DFT results

At the hybrid DFT (HSE06) level, tetragonal Ni-Pt-Cu compound NiPtCu<sub>8</sub> (space group P4/m, no. 83) shows a near-Fermi-level density of states (DOS, window half-width ≈ 0.4 eV) of 0.284 states/eV per atom and a mixing energy relative to PtCu<sub>4</sub> and NiCu<sub>4</sub> in the I4/m structure of 3.376 meV atom⁻¹. At the PET-MAD-S 1.6 (machine-learned potential) level, tetragonal BaMgPt<sub>2</sub>Si (barium magnesium platinum silicide) (space group I-4m2, no. 119) shows a polycrystalline shear modulus in the Voigt-Reuss-Hill approximation of 31.65 GPa, a VRH-averaged elastic modulus E of 84.20 GPa, a second-order elastic constant C<sub>11</sub> of 136.0 GPa, a second-order elastic constant C<sub>12</sub> of 54.62 GPa, a second-order elastic constant C<sub>13</sub> of 63.59 GPa and a second-order elastic constant C<sub>33</sub> of 110.4 GPa. According to AK13, tetragonal Rb<sub>2</sub>BaMgSb<sub>2</sub> (rubidium barium magnesium antimonide) (space group P-4m2, no. 115) has a conduction-band effective mass of 0.39 m_e. At the DD-RSH-CAM+SOC level, ottemannite Sn<sub>2</sub>S<sub>3</sub> (space group Pnma, no. 62) (-1.5% equibiaxial strain in (001), other strain components zero) shows a computed smallest valence-to-conduction band gap at the same k-point of 1.362 eV. According to DFT (r2SCAN), SnTaNbO6 (space group Cm) has a volume of 14.9 A^3/atom. According to MS2, LaYInCd (space group F-43m) has a near-Fermi-level density of states (DOS, window half-width ≈ 0.2 eV) of 0.866 states/eV per atom and a mean magnitude of the group velocity on the Fermi surface of 2.805 10⁵ m/s. According to r2SCAN+SOC, tetragonal LaCoP (lanthanum cobalt phosphide) (space group I4<sub>1</sub>md, no. 109) (+1.6% equibiaxial strain in (001), other strain components zero) has a computed band gap of 0.00 eV. At the SG4 level, Ba4Ag (space group Pm-3m) shows a volume of 55.5 A^3/atom.